DFT results

As measured, Ge (Fd-3m) has a shear modulus of 52 GPa (300 K, sqrt(C44(C11-C12)/2) from single-crystal constants) and a Young's modulus of 132 GPa. With r2SCAN meta-GGA, we obtain for hexagonal-diamond germanium a shear modulus (Hill average) of 54.27 GPa, a Young's modulus (Hill average) of 130.1 GPa, an elastic constant C11 of 152.3 GPa, an elastic constant C12 of 37.23 GPa, an elastic constant C13 of 23.12 GPa and an elastic constant C33 of 175.8 GPa.
Calculations on V<sub>2</sub>Al (I4/mmm, tetragonal) with PET-OMat-S (machine-learned potential) yield a shear modulus (Hill average) of 72.10 GPa, a Young's modulus (Hill average) of 186.3 GPa, an elastic constant C11 of 223.7 GPa, an elastic constant C12 of 157.5 GPa, an elastic constant C13 of 97.80 GPa and an elastic constant C33 of 206.0 GPa.